DFT results

crystal	symmetry	theory	remark	energy of mixing from Ba2Cu2HfS5 and Ba2Cu2HfSe5 in the C2/m structure [meV/atom]
Ba2Cu2HfSe4S	Cm, monoclinic	WC	doubtful: it includes the strain energy of another functional's geometry	9.048
Ba2Cu2HfSe3S2	C2/m, monoclinic	LDA	doubtful: it includes the strain energy of another functional's geometry	6.063